Calculated properties

ZrCp(NMe2)3 adsorbed on bare monoclinic ZrO2(-111) (molecular adsorption, coverage 0.75 nm⁻²) was studied in r2SCAN+rVV10, where its shortest bond length between an N atom of the adsorbate and an Zr atom of the surface equals 2.40 Å, its shortest bond length between an Zr atom of the adsorbate and an O atom of the surface equals 2.13 Å, its maximum change in Zr–N bond length upon adsorption equals 0.262 Å, its maximum change in Zr–C bond length upon adsorption equals 0.093 Å and its maximum change in C–N bond length upon adsorption equals 0.028 Å.